First-principles data

compound	space group	case	method	remark	result
reaction SiH4* → SiH3* + H* on Si-terminated IrSi(011) (axes b < a < c) precovered with 4.4 PF3 per nm²	-	supercell area of 1.57 nm²	harmonic transition-state theory on RPBE//rev-vdW-DF2	the saddle is mainly another motion than the bond's breaking; the reactant is unbound in this method, so this means little	decadic logarithm of the forward rate coefficient in s⁻¹ at 200 °C 5.1; decadic logarithm of the forward rate coefficient in s⁻¹ at 300 °C 6.2; decadic logarithm of the forward rate coefficient in s⁻¹ at 400 °C 6.9
gas-phase conversion of TiH₂F₂ to TiH₃F via protonolysis by H₂ with release of HF	-	-	collision-limit rate theory on ωB97M-V//ωB97X-D3(BJ)	this method missed its lab check on rates; no saddle was found, and the real rate may be far lower	upper limit to log₁₀ k at 100 °C (high-pressure limit, k in cm³ molecule⁻¹ s⁻¹) -39.0; upper limit to log₁₀ k at 200 °C (high-pressure limit, k in cm³ molecule⁻¹ s⁻¹) -32.5; upper limit to log₁₀ k at 300 °C (high-pressure limit, k in cm³ molecule⁻¹ s⁻¹) -28.2; upper limit to log₁₀ k at 400 °C (high-pressure limit, k in cm³ molecule⁻¹ s⁻¹) -25.2
V_C near the interface of SiO₂ on the 4H polytype of SiC, (11-20) face	-	4H-SiC region, 6.9 Å from interface no. 1, 4 Si in the site's first coordination shell	HISS	one site in one model; the same calculation in HSE06 missed its lab check	E(+2/+1) − EV in terms of the 4H-SiC valence band edge 1.91 eV; E(+1/0) − EV in terms of the 4H-SiC valence band edge 2.00 eV; E(0/-2) − EV in terms of the 4H-SiC valence band edge 3.13 eV
wurtzite ZnO	-	Pt(Zn) defect, neutral, 2 unpaired electrons, off-centre Pt	r2SCAN	-	minimum platinum–oxygen separation within the combined coordination environment of Pt and its starting site 2.05 Å; Pt–O distance for the 2nd nearest O atom among the neighbors of Pt and of its initial site 2.10 Å; distance r(Pt–O) to the 3rd–4th nearest O (counting atoms neighbouring Pt or its initial position) 2.26 Å
Mo(110), with half a layer of O in threefold hollows (2×1)	-	band of the Mo-O stretch of OH bonded to three Mo (one mode per cell) at the reacting site after the step H2O → OH* + H* (H2O dissociates at a bond to H), 1.1 nm² cell	PBEsol	not checked against measurements; the product may have lower forms	IR intensity per cell with the field normal to the surface 1.2 km/mol
β-Si3N4(0001) with 6.0 NH2 and 6.0 NH per nm²	-	reaction N-H* + N-AlMe(OiPr)* → (N)2Al(OiPr)* + CH4 (later ligand exchange; following N-H* + AlMe2(OiPr) → N-AlMe(OiPr)* + CH4; the grafted Al is bonded to one N and two NH2 of the surface), 1.50 nm² cell	RPBE//r2SCAN+rVV10	r2SCAN+rVV10 missed its lab check on barriers; a higher saddle may lie on the way; other bonds change too	activation energy Ea 0.79 eV; transition-state energy relative to the adsorbed products 1.60 eV
In-Ga-Zn oxide (amorphous, 1:4:1 metal atomic ratio)	-	O atom (bonded to 3 Ga; 3.69 Å from the defect) at an O vacancy holding two H (charge +2; as one H on metal and a hydroxyl; the missing O was bonded to 3 Ga and 1 Zn; nearest metals Ga at 1.8 Å, Ga at 2.0 Å, Ga at 2.4 Å, Zn at 2.7 Å and Ga at 3.5 Å)	LAK on r2SCAN geometries	such values missed their lab check; a learned potential made the glass	C_Q(¹⁷O) 5.05 MHz
reaction of Pt(acac)2 with SiCl₄ in the gas phase to give Pt(acac)Cl and SiCl₃OC(CH₃)(CHC(CH₃)(O))	-	acac: acetylacetonate	transition-state theory with Eckart tunneling on PBE0-D3(BJ)//ωB97X-D3(BJ)	not checked against measurements	base-10 logarithm of the limiting high-pressure rate constant k∞ in cm³ molecule⁻¹ s⁻¹ at 100 °C -32.7; base-10 logarithm of the limiting high-pressure rate constant k∞ in cm³ molecule⁻¹ s⁻¹ at 200 °C -29.0; base-10 logarithm of the limiting high-pressure rate constant k∞ in cm³ molecule⁻¹ s⁻¹ at 300 °C -26.6; base-10 logarithm of the limiting high-pressure rate constant k∞ in cm³ molecule⁻¹ s⁻¹ at 400 °C -24.9
MgZnSe2	P-4m2	vanadium (V, which isn't a vacancy) on Zn's site, an ordered alloy, in the growth that favours it most, with chemical potentials relative to the elements of -1.16 eV for V and -0.67 eV for Zn	r2SCAN+rVV10 with HSE06 band edges	an unsure finite-size correction; not checked against measurements	formation energy at the VBM for charge state +3 0.02 eV
interstitially incorporated Ni in amorphous AlN	-	Fermi level at the middle of the band gap	r2SCAN+rVV10 on r2SCAN geometries	not checked against measurements; a learned potential made the glass	stable charge state q 0.00 e
amorphous gallium-zinc oxide (5:1 Ga:Zn)	-	O atom (bonded to 3 Ga; 2.71 Å from the defect) at an O vacancy (charge +2; the missing O was bonded to 3 Ga; nearest metals Ga at 1.9 Å, Ga at 2.2 Å, Ga at 2.3 Å, Ga at 3.0 Å and Ga at 3.5 Å)	HSE06 on r2SCAN geometries	such values missed their lab check; a learned potential made the glass	C_Q(¹⁷O) 4.31 MHz
Ga₂O₃ in the amorphous state	-	O atom (neighbours Ga at 1.84 Å (which has 4 O), Ga at 1.85 Å (4 O), Ga at 2.11 Å (6 O); 3.77 Å from the defect) at an O vacancy (charge +2; the missing O was bonded to 3 Ga; nearest metals Ga at 1.6 Å, Ga at 2.5 Å, Ga at 2.7 Å, Ga at 3.2 Å and Ga at 3.3 Å), broadening width 1 eV, energies corrected to reproduce the experimental peak in ZnO	r2SCAN with a full core hole	such values missed their lab check; a learned potential made the glass	O K-edge absorption threshold (taken at a cross-section of 0.25 Mb) 532.18 eV; O K-edge XAS centroid (528–548 eV) 538.64 eV; O K-edge XANES peak energy (peak 1 of 4) 534.4 eV; O K-edge NEXAFS peak energy (2nd peak out of 4) 536.9 eV; energy of the 3rd of 4 peaks in the O K-edge XAS spectrum 539.3 eV; O K-edge XANES peak energy (peak 4 of 4) 542.9 eV
bare silicon (111) in the adatom and rest-atom (2×2) reconstruction	-	surface Si atom (bonded to 2 Si, and to O of the adsorbate; 0.3 Å above the adsorbate-free surface's top heavy atom) beside intact adsorbed acetic acid, adsorbate coverage of 0.65 per nm²	r2SCAN ΔSCF on r2SCAN+rVV10 geometries	the real surface's full reconstruction is left out; at best metastable, as a reacted form is lower; a bond of the surface opens	binding energy Eb of the silicon 2p3/2 level with respect to the vacuum level of the surface without adsorbates (calibrated to one measured line) 104.65 eV; ΔEB(Si 2p3/2) relative to the substrate line 0.58 eV; ΔBE_initial(Si 2p3/2) vs. substrate peak 0.85 eV; core-hole screening contribution to the Si 2p3/2 BE shift relative to the substrate signal -0.27 eV
monoclinic ZrO2	P21/c	vanadium (V, which isn't a vacancy) on Zr's site, net spin 0 μB at charge +1 and 1 μB at charge 0	r2SCAN	such values missed their lab check	reorganisation energy λ for q = +1, starting at the q = 0 equilibrium geometry 0.89 eV; dimensionless Huang–Rhys coupling constant S for the defect relaxing in charge state +1 from its charge 0 geometry 24; ħω_eff, charge state q = +1, along the +1/0 configuration coordinate 30 meV; reorganisation energy λ for q = 0, starting at the q = +1 equilibrium geometry 1.08 eV; dimensionless Huang–Rhys coupling constant S for the defect relaxing in charge state 0 from its charge +1 geometry 32; ħω_eff, charge state q = 0, along the +1/0 configuration coordinate 28 meV
CuAu-I ordered In₀.₅Ga₀.₅As	-	Ag(Ga) defect, M_tot = 0 μ_B at q = 0, M_tot = 1 μ_B at q = -1	r2SCAN	the spin is unsure; this method missed its lab check	(0/-) thermodynamic transition level above the valence band edge 0.09 eV; (0/-) thermodynamic transition level below the conduction band edge 0.21 eV
clean Al(111)	-	O atom (bonded to C and Si, and to Al of the surface) of intact adsorbed Si(OEt)4, adsorbate coverage of 0.91 per nm²	r2SCAN+rVV10	-	interatomic distance between bonded O and C atoms 1.48 Å; interatomic distance between bonded O and Si atoms 1.66 Å; O(adsorbate)-Al(surface) bond distance 2.27 Å; height above the topmost non-hydrogen atom of the adsorbate-free surface 2.5 Å
GeS₂ in the amorphous state	-	reaction Ge-S + HBr → Ge-Br + H-S of one molecule with one Ge-S bond, single 2.35 Å bond picked for low TS energy, attacked Ge 2-fold coordinated by S, leaving S 2-fold coordinated by Ge, bond angle at that S 83°	r2SCAN+rVV10	this method missed its lab check on reaction energies; a learned potential made the glass	reaction Gibbs energy at 25 °C and 1 bar partial pressure of each gas -0.40 eV; reaction Gibbs energy at 400 °C and 1 bar partial pressure of each gas 0.12 eV; reaction Gibbs energy at 900 °C and 1 bar partial pressure of each gas 0.78 eV
fifth transition state in the aqueous cleavage of the Si-O bond of SiF3-OSiH3 (a cluster model of SiO2) by OH⁻	-	4 further explicit waters, etchant at 1 mol/L, associative path; at this point: Si-O breaks	ωB97M-V/SMD//B3LYP-D4	-	Wiberg bond index of the Si–O bond to the leaving group 0.18; IAO atomic charge at the Si centre 1.96 e; charge of the departing O atom in the intrinsic atomic orbital basis -0.87 e
upward diffusion of subsurface hydrogen at the Ni/Si-terminated (010) facet of NiSi	-	axes b < a < c, the most weakly bound atom of an adsorbed layer of 10.4 H atoms/nm² (6 per cell), with the others left on the surface, from its most stable site up to 2.15 Å deep to that on the surface, no tunneling	rev-vdW-DF2 + harmonic transition-state theory	not checked against measurements	log10 of the rate coefficient in 1/s at 200 °C 10.6; log10 of the rate coefficient in 1/s at 300 °C 11.1; log10 of the rate coefficient in 1/s at 400 °C 11.4
wurtzite GaN	P63mc	S on N's site next to a vacancy of Ga, charge 0, spin 1, about C1 symmetry, nucleus: S with 3 Ga at 2.25 to 2.29 Å, part of the defect, 3.07 Å from the atom with the most spin	r2SCAN on HSE06 geometries	-	CQ(³³S) 4.37 MHz; atomic spin population (Voronoi partitioning) 0.057 electrons
RuTi	Pm-3m, No. 221	Sb(Ti) defect	RPBE on r2SCAN geometries	not checked against measurements	dissolution energy of Sb with elemental bulk Sb and Ti as reference states 1.17 eV
second transition state for aqueous HF₂⁻ cleaving the Si-Si bond of the Si model cluster SiH(SiH₃)₂-SiH₃	-	4 further explicit waters, etchant at 1 mol/L, associative path; at this point: Si-Si breaks and 2 H transfers	ωB97M-V/SMD//B3LYP-D4	-	Si-Si WBO (bond to leaving group) 0.07; IAO atomic charge at the Si centre 0.70 e; charge of the departing Si atom in the intrinsic atomic orbital basis -0.06 e
Ru(0001)-(2×2)-O (hcp hollow, 1/4 ML)	-	band of the C-C stretch of CH bonded to two C and Pt (mixed with the bend of CH bonded to two C and Pt; C-C stretch of CH3 bonded to C; the highest in wavenumber of 3 such; one mode per cell) at the reacting site after the step Pt(MeCp)Me3 → Pt(MeCp)Me2* + Me*, 1.0 nm² surface cell	r2SCAN+rVV10	the product may have lower forms	average length of the stretching bonds 1.423 Å; bond-parallel Cartesian force constant k∥ between the two bonded atoms 27.2 eV/Å²; portion of the band attributable to the stated motion 42 %
θ-Al2O3	C2/m	interstitial Mn, in the lowest form on its migration path	HSE06	not checked against measurements	relaxation volume at charge +2, Fermi level at the top of the valence band 16.5 Å³; defect relaxation volume in charge state +2 at EF = E_CBM 31.0 Å³
Pd₂Si	P-62m, No. 189	Cu(Pd) defect, lowest-energy inequivalent site, rich limits bounded by the elemental phases or spontaneous vacancy formation, competing compounds not considered	RPBE on r2SCAN geometries	not checked against measurements	heat of solution of bulk copper at the Pd-rich limit 0.83 eV; heat of solution of bulk copper at the Si-rich limit -0.17 eV
amorphous indium-gallium oxide (1:1 In:Ga)	-	O atom (bonded to 2 In and 2 Ga; 3.05 Å from the defect) at an O vacancy (charge 0; the missing O was bonded to 3 Ga; nearest metals Ga at 1.5 Å, Ga at 1.6 Å, Ga at 2.4 Å, In at 3.4 Å and Ga at 3.4 Å)	LAK on r2SCAN geometries	such values missed their lab check; a learned potential made the glass	C_Q(¹⁷O) 2.80 MHz
otherwise uncovered (10-10) surface of InN	-	reaction SiH3* + H* → SiH2* + H2(g) (elimination from an adsorbed fragment; the group's H leaves with the other site's H) at two bonded surface atoms (In-H and N-SiH3), 1.61 nm² supercell	HSE06-D3(BJ)//r2SCAN+rVV10	not checked against measurements; no saddle was found	barrier height 2.24 eV
elementary step SiI₃* + * → SiI₂* + I* on Mo₅Si₃(110) with Si termination	-	-	r2SCAN+rVV10//rev-vdW-DF2	not checked against measurements	reaction energy at infinite separation of the adsorbed species -1.15 eV
aqueous conversion of [Y(SO4)(OH)(H2O)6] (dodecahedral, singlet, ligand bound by 1 sulfuryl O) to [Y(SO4)(OH)(H2O)5] (pentagonal bipyramidal, singlet, ligand bound by 1 sulfuryl O)	-	balanced by liquid water; ligand, in any protonation state: sulfate	PBE0-D3(BJ)/SMD//B3LYP-D4 with no outer waters	not checked against measurements	ΔG° at 25 °C 10.2 kJ mol⁻¹
amorphous indium-gallium oxide (2:1 In:Ga)	-	In atom (neighbours O at 2.06, 2.17, 2.18, 2.23, 2.25 and 2.30 Å; nearest metal In at 3.26 Å), defect-free, melt-quenched sample 3	HSE06 ΔSCF on r2SCAN geometries	not checked against measurements; a learned potential made the glass	In 3d chemical shift in binding energy, referenced to the average of all In sites in the defect-free film -0.24 eV
amorphous Y2O3	-	reaction Y-O + HCl → Y-Cl + H-O of one molecule with one Y-O bond, at one 2.27 Å bond picked for a low product, with the attacked Y bonded to 7 O, and the leaving O to 4 Y at angles of 93°, 123° and 133° to the bond	rev-vdW-DF2 on r2SCAN+rVV10 geometries	the same calculation in r2SCAN+rVV10 missed its lab check on reaction energies; a learned potential made the glass; other bonds change too; the search is unsure in glasses with a metal; the molecule falls apart with no barrier; the attacked bond doesn't fully break; includes a lasting rearrangement of the glass; includes a settling of the glass itself	energy change on reaction, starting from the free gas and the gas-free glass (negative when favoured) -1.96 eV
sulfur-substituted ZnO in the wurtzite structure at an anion-site concentration of 4.17%	-	stress-free Zn₄₈O₄₆S₂ supercell, lowest-barrier unconstrained polarization reversal pathway found in 48 f.u.	HSE06 on r2SCAN+rVV10 geometries	not checked against measurements	ferroelectric switching energy barrier 50.9 meV per formula unit